HSE06+D3 gives tetragonal platinum(II) iodide (I4$_1$/a, tetragonal) a magnetic moment per atom of 0.0 μB/atom.
r2SCAN gives orthorhombic RbCu$_2$VS$_4$ (Ama2, orthorhombic) a magnetic moment per atom of 0.0 μB/atom.
HSE06 gives rhombohedral Al$_2$CrMoO$_6$ (R3, rhombohedral) a magnetic moment per atom of 0.0 μB/atom.
r2SCAN gives hexagonal YAuAl (P$\bar{6}$2m, hexagonal) a magnetic moment per atom of 0.0 μB/atom.
r2SCAN gives triclinic YHfTaO$_6$ (P$\bar{1}$, triclinic) a magnetic moment per atom of 0.0 μB/atom.
r²SCAN+rVV10 gives KZn3Sb2As (P4/nmm) a magnetic moment per atom of 0.0 μB/atom.
r²SCAN+U gives cubic CaMoF$_6$ (Fm$\bar{3}$m, cubic) a magnetic moment per atom of 0.0 μB/atom.
HSEsol predicts that triclinic Rb$_2$AgPtBr$_6$ (P$\bar{1}$, triclinic) has a magnetic moment per atom of 0.0 μB/atom.
r²SCAN+U gives monoclinic MnHPO$_4$ (C2/c, monoclinic) a magnetic moment per atom of 0.0 μB/atom.
r²SCAN+rVV10 gives Cs2IrCl6 (I4/mmm) a magnetic moment per atom of 0.0 μB/atom.
PBE gives V (Im-3m) a magnetic moment per atom of 0.0 μB/atom.
r2SCAN gives hexagonal Mn$_4$CuGe$_3$O (P6$_3$22, hexagonal) a magnetic moment per atom of 0.9 μB/atom.